First-principles data

compound & space group & system & functional & result \\
\hline
Br6 Rb3 Sc1 & R$\bar{3}$, No. 148 & - & DFT-LDA & formation energy -2.03 eV per atom \\
CdHgZn2Se4 & P3m1 & - & HSE06 hybrid DFT & formation energy -0.68 eV per atom \\
Pt2 Sc1 Y1 & P4/mmm, No. 123 & - & GGA-PBEsol & intrinsic resistivity at 300 K 16.3 μΩ·cm \\
TiTa4 & R-3m & -1.2% biaxial strain in the (0001) plane & HISS & volume per atom 17.6 Å³/atom \\